Simulation summary

formula & space group & system & functional & remark & result \\
\hline
bare Al(111) & - & surface Al atom (bonded to 8 Al, and to Ru of the adsorbate; 0.1 Å below the adsorbate-free surface's top heavy atom; one of 2 alike) beside the adsorbed product of the step RuCp2 → Ru(C5H5)* + C5H5*, coverage 0.91 per nm² & r²SCAN on r²SCAN+rVV10 geometries & the product may have lower forms & Bader charge on Al in the ground state 0.74 e; Bader charge on core-ionised Al, counting the hole's positive charge -1.32 e \\
TaN(100) (cubic, clean, distorted) & - & N atom (bonded to 2 C and Si, and to Ta of the surface; one of 2 alike) of intact adsorbed SiH(NMe2)3, adsorbate coverage of 0.65 per nm² & r²SCAN on r²SCAN+rVV10 geometries & the thin slab distorts; the surface is metastable, as it has a lower form & Bader charge on N in the ground state -1.38 e \\
interstitial H near the interface of amorphous La2O3 on amorphous SiO2 & - & 4.0 Å into the amorphous La2O3 from interface 1, bonded to 1 O at charge +2, bonded to 2 La at charge -1 & TASK & one site in one model; the H stays a proton, with its electrons on the stack's own atoms; a charge may be bound only by the small cell; its depth differs with its charge; the same calculation in HSE06 missed its lab check & effective U for charge state 0 -2.38 eV \\
zinc-blende gallium monoarsenide & #216 & Ga_As–Va_As center, spin magnetic moments of 1 and 0 μB in charge states 0 and -1, respectively, metastable in charge state -1 & DD-r²SCAN + one-dimensional multiphonon theory with HSE06 coupling & from an extrapolated curve; other routes probably dominate; such values missed their lab check badly, and real capture can be far faster & direct MPE hole capture cross section at 300 K (initial charge -1) 1.7e-16 cm² \\
H-terminated Si(001)-(2×1) & - & band of the Si-H stretch of SiH bonded to two Si and Sn (one mode per cell) at the reacting site after the step H* + H* → H2(g) (at neighbouring atoms of two dimers in one row (Si-H and Sn-H)), computational cell 2.4 nm² in area & r²SCAN+rVV10 & the product may have lower forms & vibrational frequency in the harmonic approximation 2136 1/cm; anharmonic frequency (Morse estimate) 2054 1/cm; harmonic wavenumber ν̃ of the deuterated analogue (D instead of H) 1536 1/cm \\
rutile magnesium difluoride & - & point defect Ptᵢ & r²SCAN with HSE06 band edges & a lower state may be missing; spin-orbit coupling matters here, and is left out; less sure for a partly filled d or f shell; an unsure finite-size correction; the carriers may be the host's own; a charge may not be stable; the host's gap may be too narrow & trap level Et − Ev (4+/3+) 1.07 eV; trap depth Ec − Et (4+/3+) 8.40 eV \\
hafnium zirconate & #7 & La_Hf–Mg_Hf center, polar orthorhombic phase, Hf and Zr in alternate (001) planes, charge 0, spin 1/2, about C1 symmetry, nucleus: Hf with 8 O at 2.04 to 2.58 Å, 2.58 Å from the atom with the most spin & DFT-HSE06 & a lower, rearranged state exists; the isotropic part lacks core polarization & smallest-magnitude principal value of the ¹⁷⁷Hf hyperfine tensor -10.2 MHz; intermediate-magnitude principal value of the ¹⁷⁷Hf hyperfine tensor -11.0 MHz; principal component of A(¹⁷⁷Hf) with the largest absolute value -12.1 MHz \\
H(ads) on Al₃Ti(110) (Al termination, Ti precoverage 17.9 nm⁻²) & - & slab area 1.4 × 10⁻¹⁴ cm² per cell & optB88-vdW//rev-vdW-DF2 & the same calculation in rev-vdW-DF2 missed its lab check on clean surfaces; the surface itself rearranges; the program warned about an electronic state & formation energy w.r.t. H₂ gas -1.22 eV; adsorption energy relative to that on the clean surface (positive = destabilized) -1.08 eV \\
dissociation of adsorbed SiH(CH₃)₃ into adsorbed Si(CH₃)₃ and H on O-precovered Ru(0001) (9.8 O atoms per nm²) & - & slab area 1.02 × 10⁻¹⁴ cm² per cell & optB88-vdW//rev-vdW-DF2 & the same calculation in rev-vdW-DF2 missed its lab check on clean surfaces' barriers; any barrier to entering the layer is left out & transition-state energy referenced to the vapor-phase reactant -1.09 eV \\
orthorhombic (oIII, Pca2_1) Hf₀.₅Zr₀.₅O₂ with 1.56% of its oxygen sites left vacant without charge compensation & - & (111) film, 0% biaxial strain, Hf₁₆Zr₁₆O₆₃ SQS cell, homogeneous polarization switching via Pbcm with O crossing the cation planes & r²SCAN+rVV10 & not checked against measurements & barrier height for polarization switching 143.4 meV per formula unit; reaction energy of polarization switching, E_final − E_initial, without dopant rearrangement 0.0 meV per formula unit; Ps along c (ΔP/2) 66.3 μC/cm2; projection of the spontaneous electric polarisation onto the film normal 38.8 μC/cm2 \\
BiSbTe3 & P2/m & interstitial Au, an ordered alloy & DD-RSH-CAM & - & r_min(Au–Te), charge state q = +1 2.62 angstrom \\
amorphous InGaZnO_x (In/Ga/Zn molar ratio 1/2/1) & - & In atom (bonded to 6 O; 3.64 Å from the defect) at interstitial H (charge -1; as a hydroxyl; nearest metals Ga at 2.5 Å, Ga at 2.5 Å, Ga at 2.8 Å, In at 2.8 Å and In at 3.0 Å) & DFT-r2SCAN & not checked against measurements; a learned potential made the glass; it may ionize in a larger cell; metals trap two of the electrons, and in HSE06 such forms are almost never as stable as charge +1; includes a lasting rearrangement of the glass; without the cell's charged background, about 0.2 eV higher per unit of positive charge; with the core hole its sign may differ & initial-state In 1s core-level binding energy shift relative to the In average in the defect-free film -0.33 eV; initial-state ΔBE(In 1s) vs. the same atom without the defect 0.13 eV \\
wurtzite GaN with Lu on 33.3% of the cation sites & - & (0001) film at +2% biaxial strain, one quasi-random Ga32Lu16N48 cell & r²SCAN+rVV10 & not checked against measurements & a 3.425 angstrom; cell parameter c 5.147 angstrom \\
inverse spinel dizinc stannate & #91 & point defect Agᵢ & DFT-r2SCAN & the guest may have taken a host atom's site & r_min(Ag–O), charge state q = +4 2.01 angstrom \\
bare anatase TiO2(101) & - & surface Ti atom (bonded to 5 O and H; 0.8 Å below the adsorbate-free surface's top heavy atom) beside intact adsorbed SiH3(NiPr2), coverage 0.86 per nm² & HSE06 ΔSCF on r²SCAN+rVV10 geometries & its lab check passed, but had no case like this; less sure, as electrons probably drifted into a level that the hole pulls down; less sure for a transition metal in a compound & Ti 2p3/2 BE shift from the substrate signal -0.22 eV \\
α-cristobalite SiO2(101) with 4.9 NH2 per nm² & - & etch step (*O)3Si(NH2) + HCl(g) → (*O)2SiCl(NH2) + *OH (HCl breaking the Si-O back bond), 1.63 nm² cell & r²SCAN+rVV10 & not checked against measurements; a proton is already shared or passed in the adsorbed state; the surface is metastable, as it has a lower form & reactant adsorption energy (negative if bound) -0.78 eV \\